## Zr(NEtMe)4 adsorbed on α-cristobalite SiO2(101) with 4.9 Si-CH3 per nm², coverage 0.61 per nm², intact
r²SCAN+rVV10 results
shortest nonbonded distance from adsorbate Zr to surface H: 3.42 Å
largest change in Zr-N bond length on adsorption: -0.018 Å
largest change in C-H bond length on adsorption: 0.011 Å

## Zr(NMe2)4 adsorbed on Si(100)-(2×1), with one H on each dimer atom, coverage 0.85 per nm², intact
r²SCAN+rVV10 results
shortest nonbonded distance from adsorbate Zr to surface H: 3.28 Å
largest change in Zr-N bond length on adsorption: 0.019 Å